DFT results

Task: estimate the B2GP-PLYP-D3(BJ)//ωB97X-D3(BJ) result for the gas-phase dissociative ionization e⁻ + HfCl3(SMe) → HfCl3 + SMe⁺ (rearranged) + 2 e⁻ (remark: not checked against measurements).
Answer: Eth (thermochemical, 0 K) 11.87 eV